DFT results

crystal, symmetry, functional, result
FeCo3Al4, P4/mmm, r2SCAN, colour CIELAB (L*) 76; colour CIELAB (a*) -1; colour CIELAB (b*) 7; colour CIELAB (C*) 7
Ga3I2Br, No. 63, r²SCAN+rVV10, "electrons per atom (filled shells, Ga 4s) 1.4; band centre from the valence band top (filled shells, Ga 4s) -5.58 eV; electrons per atom (filled shells, Ga 4p) 1.6; electrons per atom (filled shells, I 5p) 5.1; band centre from the valence band top (filled shells, I 5p) -2.82 eV; electrons per atom (filled shells, Br 4p) 5.2"
Cu2CdGeTe3Se, Cm, GW (G₀W₀@HSE06), quasiparticle weight at valence top 0.75; quasiparticle weight at conduction bottom 0.77
Zr4Co3Rh, No. 166, r2SCAN, plasma frequency 4.05 eV; rms Fermi velocity 4.32 ×10⁵ m/s; resistivity times mean free path 13.9 ×10⁻¹⁶ Ω m²; lowest plasma frequency 4.02 eV; highest plasma frequency 4.12 eV; resistivity times mean free path along best axis 13.3 ×10⁻¹⁶ Ω m²
Cs3Au2I7, I4/mmm, r²SCAN+rVV10, mean Bader charge (Cs) 0.83 e; mean Bader charge (Au) 0.11 e; mean Bader charge (I) -0.39 e
LaNb2Ga2, No. 139, r2SCAN, formation energy -0.4 eV per atom
Zn3Ga2Al3, Immm, r2SCAN, formation energy 0.1 eV per atom
CaAuZnGa2, No. 44, r2SCAN, shear modulus 27.4 GPa; Young's modulus 73.2 GPa; Poisson ratio 0.34; density 7.50 g/cm³; hydrostatic bulk modulus 73.8 GPa; universal anisotropy index 0.29
InGa2Bi2, P4/mbm, r²SCAN+rVV10, interband ε2 (3 eV) 9.9; interband ε2 (5 eV) 2.2
BaPdCuSn2, No. 119, r2SCAN, permittivity at 633 nm (ε1) -1.2; permittivity at 633 nm (ε2) 11
Ba2IrAgN, No. 123, r²SCAN+rVV10, reflectance (450 nm) 44 %; reflectance (550 nm) 46 %; reflectance (633 nm) 47 %; reflectance (650 nm) 48 %
Na4Y3BiS8, No. 166, r2SCAN, calculated band gap 2.7 eV